| Compound | Symmetry | Theory | Remark | Heat of formation [eV atom⁻¹] |
|---|---|---|---|---|
| Cu2S4SiSr | I-42m, No. 121 | DFT (r2SCAN) | - | -1.05 |
| Rb2ReBr6 | Fm-3m | DFT-PBEsol | not the ground state | -1.13 |
| PdPt5Te12 | C2/m, No. 12 | DFT (LDA) | doubtful: it includes the strain energy of another functional's geometry | -0.26 |
| Cu2In2S2SeTe | P1, No. 1 | PET-OMat-S+D3(BJ) (machine-learned potential) | - | -0.37 |
| Cu2V | Cmcm, No. 63 | PET-OMat-S (machine-learned potential) | - | 0.16 |
| Ge2NiZr6 | P-62m, No. 189 | DFT-PBEsol | - | -0.62 |
| Hf4N4O | I4/m, No. 87 | MACE-MPA-0 (machine-learned potential) | - | -2.05 |
| BeMgP4Pb2 | I-4, No. 82 | DFT (LDA) | - | -0.06 |
| AuCuNi2Te8 | C2/m, No. 12 | DFT (LDA) | doubtful: it includes the strain energy of another functional's geometry | 0.03 |
| Mg2Sc2Pd3Pt9 | I4/mmm | DFT (r2SCAN) | - | -0.83 |
| Co4Fe2NiPd3 | P1, No. 1 | PET-OMat-S (machine-learned potential) | - | 0.03 |
| Ga6NTi10 | P-31m, No. 162 | DFT-PBEsol | - | -0.69 |
| Ag2Al2Sr | P4/nmm, No. 129 | DFT-PBEsol | - | -0.27 |
| Co8Cu2Ni | C2/m, No. 12 | DFT (r2SCAN) | - | 0.05 |
| Ga4SSeTe4 | Cm, No. 8 | DFT (LDA) | doubtful: it includes the strain energy of another functional's geometry | -0.36 |
| Ag3Br2Cl3 | Cm, No. 8 | hybrid DFT (HSE06) | doubtful: it includes the strain energy of another functional's geometry | -0.37 |